Calculated properties

Compound	Space group	System	Theory	Remark	Result
monoclinic AgCr₂F₇(100) surface	C2/c	-	r2SCAN meta-GGA	may be polar	surface energy 1.21 J m⁻²
triclinic (C₃AsN₃BrF₇)(C₃AsN₃F₈)₃(012) surface	P1	-	r2SCAN+rVV10	-	surface energy 0.11 J m⁻²
Li2Ca3Mg2Al2N6	P21/c	-	r2SCAN+rVV10	-	mean atomic volume 11.9 A^3/atom
delafossite AgRhO2	R-3m	-	r2SCAN meta-GGA	-	density ρ 7.91 g/cm³; decomposition energy (negative if stable) -1 meV atom⁻¹; cohesive energy (E_coh) 4.22 eV/atom
orthorhombic K₂CuSb	Cmcm	-	the study of doping limits (r2SCAN, against HSE06's band edges)	-	lowest Fermi level attainable by p-type doping, referenced to the VBM -0.36 eV; n-type dopability limit below the conduction-band minimum (CBM) 0.38 eV
monoclinic YAsO₄ (yttrium arsenate)	P2₁/c	-	a search for surface states (r2SCAN)	-	calculated total in-gap energy width of surface states 0.30 eV; calculated band gap narrowing due to occupied surface states 0.30 eV; calculated extent of unoccupied surface states into the band gap 0.00 eV
trigonal In₃Te₂	P3̄m1	spin polarisation off	r2SCAN+rVV10	-	calculated band-gap energy 0.00 eV
cadmium metagermanate perovskite(112) surface	Pnma	-	r2SCAN meta-GGA	-	surface energy 1.08 J m⁻²
RbCuGaAlS4	C2/c	-	HSE06 hybrid DFT	-	calculated minimum direct energy gap 2.93 eV
rhombohedral VPt₄Ag₃	R3̄m	-	r2SCAN meta-GGA	-	mean atomic volume 15.8 A^3/atom
monoclinic Ba₅BiI₅	C2/m	-	r2SCAN+rVV10	-	shear modulus G 10 GPa; elastic modulus (E) 27 GPa
rhombohedral NaMg₂Ti₂Nb₆N₁₁(0001) surface	R3̄m	slab: large	r2SCAN meta-GGA	-	Ead of O using r²SCAN 0.55 eV
tetragonal ZnBe₃Te₄	I4̄2m	interstitial H (Hᵢ)	the study of a defect (r2SCAN, against HSE06's band edges)	-	formation energy of the defect with the Fermi level at mid-gap, under growth conditions that favour it 1.69 eV
Ru7Nb3O20	Cmm2	-	r2SCAN meta-GGA	-	bulk modulus 233 GPa
Cu3GaP2	I-42d	-	HSEsol	-	mean atomic volume 14.3 A^3/atom
trigonal GeSi₄H₂	P3m1	-	r2SCAN+D4	-	magnetic moment 0.00 μ_B/atom